Calculated properties

When C₈H₄Br₆ (P2₁/c) is calculated with r²SCAN+rVV10, the C 2p electron count per atom (filled states) is 3.0, the H 1s electron count per atom (filled states) is 0.7, the DOS-weighted average of E − E_VBM over occupied H 1s states is -5.58 eV, the Br 4p electron count per atom (filled states) is 5.0 and the DOS-weighted average of E − E_VBM over occupied Br 4p states is -1.89 eV.
We ran r²SCAN+rVV10 on RhIrBi₆ (C2/m) and found that its Rh 4d electron count per atom (filled states) is 8.4, its centroid of the occupied Rh 4d PDOS (E_F = 0) is -2.46 eV, its Ir 5d electron count per atom (filled states) is 8.2, its centroid of the occupied Ir 5d PDOS (E_F = 0) is -2.59 eV, its Bi 6s electron count per atom (filled states) is 1.8 and its centroid of the occupied Bi 6s PDOS (E_F = 0) is -10.81 eV.
When YZnGa2 (Cmcm) is calculated with r2SCAN, the Ga 4p electron count per atom (filled states) is 2.5 and the centroid of the occupied Ga 4p PDOS (E_F = 0) is -3.25 eV.
We ran r2SCAN on ErNi₅Si₃ (Pnma) and found that its Er 5d electron count per atom (filled states) is 2.4, its centroid of the occupied Er 5d PDOS (E_F = 0) is -3.26 eV, its Ni 3d electron count per atom (filled states) is 8.9, its centroid of the occupied Ni 3d PDOS (E_F = 0) is -2.42 eV, its Si 3p electron count per atom (filled states) is 3.1 and its centroid of the occupied Si 3p PDOS (E_F = 0) is -4.22 eV.
When RbHgSbSe₃ (P2₁/c) is calculated with r²SCAN+rVV10, the Sb 5p electron count per atom (filled states) is 2.6, the Se 4p electron count per atom (filled states) is 4.8 and the DOS-weighted average of E − E_VBM over occupied Se 4p states is -2.00 eV.
When BaCdSbF (P4/nmm) is calculated with r²SCAN+rVV10, the Ba 5p electron count per atom (filled states) is 6.0, the DOS-weighted average of E − E_VBM over occupied Ba 5p states is -13.49 eV, the Cd 4d electron count per atom (filled states) is 10, the DOS-weighted average of E − E_VBM over occupied Cd 4d states is -9.09 eV, the Sb 5s electron count per atom (filled states) is 1.8 and the DOS-weighted average of E − E_VBM over occupied Sb 5s states is -9.04 eV.
We ran r²SCAN+U on Ag₂CuZnF₆ (P2₁/c) and found that its Ag 4d electron count per atom (filled states) is 10, its DOS-weighted average of E − E_VBM over occupied Ag 4d states is -0.53 eV, its Cu 3d electron count per atom (filled states) is 9.1, its DOS-weighted average of E − E_VBM over occupied Cu 3d states is -3.57 eV, its Zn 3d electron count per atom (filled states) is 9.9 and its DOS-weighted average of E − E_VBM over occupied Zn 3d states is -4.03 eV.
We ran r²SCAN+rVV10 on Ba₇TeSe₅ (Cmcm) and found that its Se 4p electron count per atom (filled states) is 5.4 and its centroid of the occupied Se 4p PDOS (E_F = 0) is -3.63 eV.
When ZnScTe (R-3m) is calculated with r²SCAN+rVV10, the Te 5p electron count per atom (filled states) is 4.7 and the centroid of the occupied Te 5p PDOS (E_F = 0) is -3.05 eV.
We ran r2SCAN on LaPd2BiAs (P4/nmm) and found that its La 5d electron count per atom (filled states) is 2.0, its centroid of the occupied La 5d PDOS (E_F = 0) is -2.56 eV, its La 4f electron count per atom (filled states) is 0.2, its centroid of the occupied La 4f PDOS (E_F = 0) is -1.78 eV, its Pd 4d electron count per atom (filled states) is 9.3 and its centroid of the occupied Pd 4d PDOS (E_F = 0) is -3.40 eV.
We ran r²SCAN+rVV10 on Tl2TeBr6 (P4/mnc) and found that its Tl 6s electron count per atom (filled states) is 2.0, its DOS-weighted average of E − E_VBM over occupied Tl 6s states is -3.69 eV, its Tl 6p electron count per atom (filled states) is 0.7, its Te 5s electron count per atom (filled states) is 2.0, its DOS-weighted average of E − E_VBM over occupied Te 5s states is -10.81 eV and its Te 5p electron count per atom (filled states) is 2.8.
When Ti₄CrCo₃ (P4/mmm) is calculated with r2SCAN, the Ti 3d electron count per atom (filled states) is 2.9, the centroid of the occupied Ti 3d PDOS (E_F = 0) is -2.12 eV, the Cr 3d electron count per atom (filled states) is 5.2, the centroid of the occupied Cr 3d PDOS (E_F = 0) is -1.74 eV, the Co 3d electron count per atom (filled states) is 7.8 and the centroid of the occupied Co 3d PDOS (E_F = 0) is -2.55 eV.
When Zr₃Ti₃N (Fd3̄m) is calculated with r2SCAN, the Zr 4d electron count per atom (filled states) is 2.9, the centroid of the occupied Zr 4d PDOS (E_F = 0) is -1.61 eV, the Ti 3d electron count per atom (filled states) is 2.9, the centroid of the occupied Ti 3d PDOS (E_F = 0) is -0.99 eV, the N 2p electron count per atom (filled states) is 4.1 and the centroid of the occupied N 2p PDOS (E_F = 0) is -4.27 eV.
We ran r2SCAN on Zr3Ag (Imm2) and found that its Zr 4d electron count per atom (filled states) is 3.1, its centroid of the occupied Zr 4d PDOS (E_F = 0) is -1.36 eV, its Ag 4d electron count per atom (filled states) is 9.7 and its centroid of the occupied Ag 4d PDOS (E_F = 0) is -5.36 eV.
When CaBiFe₂O₆ (I4mm) is calculated with r²SCAN+U, the Bi 6s electron count per atom (filled states) is 1.8, the centroid of the occupied Bi 6s PDOS (E_F = 0) is -8.72 eV, the Bi 6p electron count per atom (filled states) is 1.3, the centroid of the occupied Bi 6p PDOS (E_F = 0) is -3.71 eV, the Fe 3d electron count per atom (filled states) is 5.7 and the centroid of the occupied Fe 3d PDOS (E_F = 0) is -5.64 eV.
We ran r2SCAN on La₂IrPd₃Ga₄ (P4̄m2) and found that its La 5d electron count per atom (filled states) is 2.0, its centroid of the occupied La 5d PDOS (E_F = 0) is -2.62 eV, its La 4f electron count per atom (filled states) is 0.2, its centroid of the occupied La 4f PDOS (E_F = 0) is -1.92 eV, its Ir 5d electron count per atom (filled states) is 8.1 and its centroid of the occupied Ir 5d PDOS (E_F = 0) is -2.73 eV.